Computed values

formula & symmetry & system & method & largest long-lived d-shell local moment in the paramagnetic state [Bohr magnetons] & largest instantaneous d-shell magnetic moment [Bohr magnetons] \\
\hline
MnCo2Sn & Fm-3m & -3% uniaxial strain along [110] & PBEsol+DMFT & 3.522 & 3.678 \\